Simulation summary

| Crystal | Space group | Case | experimental value | Functional | Remark | Result |
|---|---|---|---|---|---|---|
| SbAsO$_{2}$F$_{2}$ | P1 | - | - | HSE06+BSE | - | lowest direct exciton binding energy 0.771 eV; optical gap (lowest bright exciton) 4.176 eV; n(589 nm) with excitonic effects 2.060 |
| Sn2ZrF8 | C2/m | +2.4% biaxial strain in the (001) plane | - | HSE06+BSE | - | lowest direct exciton binding energy 0.978 eV; optical gap (lowest bright exciton) 4.424 eV; n(589 nm) with excitonic effects 1.888 |
| LaScTa2O8 | C2 | - | - | G0W0+BSE | doubtful | lowest direct exciton binding energy 0.632 eV; optical gap (lowest bright exciton) 5.563 eV; n(589 nm) with excitonic effects 2.182 |
| SiGeO$_{4}$ | I$\bar{4}$ | - | - | HSE06+BSE | - | lowest direct exciton binding energy 1.414 eV; n(589 nm) with excitonic effects 1.629 |
| KLi$_{6}$BiO$_{6}$ | R$\bar{3}$m | - | - | HSE06+BSE | - | lowest direct exciton binding energy 0.999 eV |
| carbon dioxide | C222$_{1}$ | - | CO2 (cubic): refractive index = 1.4 (at 589 nm, solid CO2) | HSE06+BSE | - | lowest direct exciton binding energy 1.652 eV; optical gap (lowest bright exciton) 7.625 eV; n(589 nm) with excitonic effects 1.800 |
| CsZn2BO3Cl2 | R32 | biaxial ε_∥ = -0.5%, (0001) plane | - | G0W0+BSE | - | lowest direct exciton binding energy 1.084 eV; optical gap (lowest bright exciton) 6.189 eV; n(589 nm) with excitonic effects 1.601 |
| K$_{5}$H$_{3}$F$_{2}$ | C2/m | - | - | HSE06+BSE | - | lowest direct exciton binding energy 1.355 eV; optical gap (lowest bright exciton) 3.865 eV; n(589 nm) with excitonic effects 1.759 |
| InMoO$_{4}$F | C2/m | under uniaxial strain of -1.5% in the [001] direction | - | HSE06+BSE | - | lowest direct exciton binding energy 2.171 eV; optical gap (lowest bright exciton) 3.863 eV; n(589 nm) with excitonic effects 1.826 |
| LuScO$_{2}$S | P4mm | constrained to the LaScO$_{2}$S lattice | - | HSE06+BSE | doubtful | lowest direct exciton binding energy 0.376 eV; n(589 nm) with excitonic effects 2.396 |
| cristobalite-type AlPO4 | I-4 | -3% biaxial strain in the (001) plane, other dimensions held | unstrained AlPO4 (berlinite, hexagonal, P3121): refractive index = 1.529 (at 589 nm) | HSE06+BSE | - | lowest direct exciton binding energy 1.511 eV; n(589 nm) with excitonic effects 1.567 |
| AlNbO4 | P2/c | - | - | HSE06+BSE | - | lowest direct exciton binding energy 0.709 eV; optical gap (lowest bright exciton) 4.288 eV; n(589 nm) with excitonic effects 2.295 |